Calculated properties

PBEsol+D3 gives a two-dimensional (2D) nanosheet of Cl6 Ge1 Zn1 [C2] (1L nanosheet) a conduction band minimum below the vacuum level of 4.85 eV.